With r²SCAN+D3(BJ), we obtain for rhombohedral fluorine [R-3m] (remark: doubtful: two programs disagree under rVV10) a calculated min. direct gap of 3.511 eV.
Calculations on BaTiTe3 [P3m1] with DFT-r2SCAN yield an average electron effective mass of 0.78 m0.
Calculations on a freestanding sheet of Au3Ga3Se4Te2 (at the lattice parameters of In3Ga3Se4Te2) with PBEsol+D3(BJ) yield an electronic density of states near the Fermi level (within about 0.2 eV) of 0.334 states/eV per atom.
Calculations on tetragonal HfRh4In2Si [P4/mmm] with DFT-HSE06 yield an atomic volume of 15.5 Å^3/atom.
With HSE06+D3, we obtain for GeS2 [P21/c] an average electron effective mass of 0.80 m0.
Calculations on tetragonal MgTiRh4Zn2 [P4/mmm] (ordered P4/mmm structure with 67% unlike-atom pairs) with DFT-r2SCAN yield an electronic density of states near the Fermi level (within about 0.4 eV) of 0.385 states/eV per atom and a ΔE relative to the P4/mmm ordered structure (100% unlike pairs) of 3.051 meV/atom.
With MS-PBEl, we obtain for cubic Ba2SrMoO6 [Fm-3m] an atomic volume of 16.3 Å^3/atom.
Calculations on tetragonal ordered In0.2Al0.8As0.8Sb0.2 [I-4m2] with DFT-r2SCAN yield a C13 of 50.23 GPa, a C33 of 101.1 GPa, a C44 of 48.76 GPa, a Poisson's ratio (Hill) of 0.263, a Vickers hardness (empirical model) of 5.764 GPa and a polycrystalline longitudinal sound velocity of 5.281 km s⁻¹.
Calculations on KTlBr2 [R-3m] (on the lattice of KTlI2) with DFT-HSE06 yield a mean nearest-neighbour distance of 3.565 Å and an average distance from the Br site to its 6 nearest neighbors of 3.569 Å.
With DFT-PBEsol, we obtain for TlCoF3 [P4/mmm] (remark: doubtful: it relaxed to a cell whose proportions differ from the given one's by over 8%) a ΔEf of -1.67 eV atom⁻¹.
With DFT-r2SCAN, we obtain for Cu4Ba2SrCaBi4 [C2/m] an electronic density of states near the Fermi level (within about 0.4 eV) of 0.168 states/eV per atom.
With PET-OMat-S (machine-learned potential), we obtain for FeCo4Pd [P3m1] a C44 of 66.05 GPa, a Poisson's ratio (Hill) of 0.255, a polycrystalline longitudinal sound velocity of 5.087 km s⁻¹, a vt (polycrystal) of 2.916 km s⁻¹ and a Debye temperature from elastic wave velocities of 424.8 K.